DFT results

BH3(ads) on F-precovered Ir(211) with an F areal density of 14.6 × 10^14 cm⁻², 1.09 nm² cell by rev-vdW-DF2 (remark: the layer rearranges into a higher form than its reference, and a lower one may exist; the layer has a lower arrangement that the search missed) → shortest B-Ir distance (adsorbate B, surface Ir) 2.15 Å, shortest H-Ir distance (adsorbate H, surface Ir) 1.67 Å, longest B–H bond in the adsorbed species 1.49 Å